First-principles data

DFT (r2SCAN) predicts that a Pb2SSe(001) slab (I41/amd, no. 141) (film thickness 9.0 Å) has an electron affinity of 3.5 eV.

HISS predicts that the (10-10) surface of Ba2Mg6Sn3 (P-62m) (7.6 Å film) (remark: doubtful: it includes the strain energy of another functional's geometry) has a specific surface energy of 0.6 J m⁻².

hybrid DFT (HSE06) predicts that the (010) surface of Ag3InSn2 (Cmcm) (12.8 Å film) (remark: doubtful: it includes the strain energy of another functional's geometry) has a specific surface energy of 0.7 J m⁻².

DFT (r2SCAN) gives a neutral Ga monovacancy in AgAl5Ga2 (C2/m, no. 12) (32-atom supercell, elemental reference states) an energy of formation of 0.5 eV.

GAM predicts that Mn substituting for Cu in CuInSiTe4 (I-4) (1 in 5) (remark: doubtful: it includes the strain energy of another functional's geometry) has a substitution energy E_sub of 0.1 eV.

hybrid DFT (HSE06) gives Ge4LaRh6 (P-6m2, no. 187) an average DOS within approximately ±0.4 eV of the Fermi level of 0.294 states/eV per atom.

DFT (r2SCAN) gives CuSbTe (Pnma) an a-axis length of 12.92 Å, a unit cell dimension b of 4.337 Å and a lattice parameter c of 6.083 Å.

PET-OMAD-S (machine-learned potential) gives an AuGa6Ru5(001) slab (Immm, no. 71) (film thickness 19.1 Å) a specific surface energy of 1.8 J m⁻².

DFT (r2SCAN) predicts that AlAsGa3N2P (Pm, no. 6) has a B_0 of 122 GPa.

hybrid DFT (HSE06) gives a MnSb2(111) slab (Pa-3, no. 205) (film thickness 7.5 Å) (remark: doubtful: it includes the strain energy of another functional's geometry) a specific surface energy of 0.5 J m⁻².

DFT (r2SCAN) gives an Al5Co4V(110) slab (P4/mmm, no. 123) (film thickness 7.9 Å) a workfunction of 4.8 eV.

r2SCAN+rVV10 gives V substituting for Cu in delafossite LaCuO2 (R-3m) (1 in 8) (remark: doubtful: differences from other cells or methods may come from unequal k-meshes, smearings or other settings) a maximum local spin moment of 1.475 Bohr magnetons.

rVV10 predicts that Hf2Zr3Se4Te6 (Cm) has a formation energy from the elements of -1.0 eV/atom.

hybrid DFT (HSE06) gives a neutral Pd-on-Zr antisite (14-fold site) in Zr3Pd4P4 (Immm) (33-atom cell, from the pure elements) (remark: doubtful: it includes the strain energy of another functional's geometry) an energy of formation of 2.9 eV.

r2SCAN+D3(BJ) predicts that a substitutional Si impurity at the Bi site in Bi2Ge3O9 (P63/m, no. 176) (substituted fraction x = 1/4) has a total magnetic moment per cell of 1 Bohr magnetons and a maximum local spin moment of 0.169 Bohr magnetons.

DFT (r2SCAN) predicts that Cu3Ga2Sc (P63/mmc, no. 194) has an average DOS within approximately ±0.4 eV of the Fermi level of 0.335 states/eV per atom.

DFT (LDA) gives an alpha-Fe(110) slab (film thickness 9.9 Å) an average DOS within approximately ±0.2 eV of the Fermi level of 1.152 states/eV per atom, a spin polarization ratio near the Fermi energy of 19.89 %, a maximum local spin moment of 2.216 Bohr magnetons, a MAE (positive for easy axis) of 0.060 meV per atom, an E_MCA/A of the film (> 0 for easy axis) of 0.891 mJ/m² and an orbital moment m_orb of the most strongly magnetic element of 0.044 Bohr magnetons.

DFT (LDA) gives a sheet of SiTe (Cmc21) (1 layer) a cleavage energy E_cl of 0.3 J m⁻².

DFT (r2SCAN) gives a substitutional C impurity at the N site (site 4 of 4) in N3Ti2Zr (P-3m1, no. 164) (substituted fraction x = 1/24) an a-axis length of 3.087 Å, a lattice parameter c of 15.10 Å, an avg. dopant–NN distance (6 neighbors) of 2.244 Å and a volume change per atom of 0.406 %.

DFT (r2SCAN) predicts that a neutral Pb-on-Se antisite (site 1 of 3) in Cd2Pb4Se5Te (P-3m1, no. 164) (simulation box of 36 atoms) has an avg. 1NN radial relaxation around the defect (+ outward, − inward) of 0.089 Å and a maximum host-atom displacement of 0.198 Å.

hybrid DFT (HSE06) predicts that a neutral Cr monovacancy in Ag3CrS4 (I-42m, no. 121) (simulation box of 32 atoms) (remark: doubtful: the cells may be in different spin or electronic states, so their differences needn't come from the stated change) has a spin polarization ratio near the Fermi energy of -54.58 % and a total magnetic moment per cell of 1.992 Bohr magnetons.

DFT (PBEsol) gives AlFeMnRu (R3m, no. 160) (remark: doubtful: the average over energy may be far from the value at the Fermi level itself, and can even change the other way) an average DOS within approximately ±0.4 eV of the Fermi level of 0.604 states/eV per atom.

r2SCAN+rVV10 predicts that S6Sn5 (C2/m, no. 12) (remark: doubtful: the gap is so narrow that the bands may be inverted) has an electron effective mass of 0.48 m_e.

hybrid DFT (HSE06) predicts that AgCu3S8Si2Zn2 (P1, no. 1) has a calculated bandgap of 2.6 eV.

DFT (r2SCAN) gives the (100) surface of Zr8Au (I4/mmm) (4.8 Å film) a mean NN distance of 2.955 Å, a slab thickness d between the centres of the outermost atoms of 3.066 Å and a shortest nearest-neighbor distance of 2.831 Å.

optB88-vdW gives Sc2Pt4AlGe (Amm2) a calculated bandgap of 0.0 eV.

PET-MAD-S 1.6 (machine-learned potential) gives a neutral Pt monovacancy (next to 4 Ag and 8 Pt) in AgHfPt6 (P4/mmm, no. 123) (32-atom supercell, elemental reference states) an energy of formation of 1.3 eV.

DFT (r2SCAN) predicts that CsRbS4Sn2Sr (Cm, no. 8) has an electron effective mass of 0.43 m_e.

r2SCAN+SOC predicts that a substitutional Ag impurity at the Rh site (8-fold site) in NiRh3Zn4 (P4/mmm, no. 123) (substituted fraction x = 1/12) (remark: doubtful) has an average DOS within approximately ±0.4 eV of the Fermi level of 0.482 states/eV per atom.

DFT (LDA) predicts that Pd2SiGeSe6 (Cm) (remark: doubtful: it includes the strain energy of another functional's geometry) has a mixing energy relative to PdGeSe3 and PdSiSe3 in the C2/m structure of 1.001 meV per atom.

DFT (r2SCAN) gives a Mo2Pt5Rh2(100) slab (C2/m, no. 12) (film thickness 12.4 Å) an average DOS within approximately ±0.2 eV of the Fermi level of 0.925 states/eV per atom.

DFT (r2SCAN) gives the (001) surface of Ta2WGe6 (C222) (13.4 Å film) a specific surface energy of 1.6 J m⁻².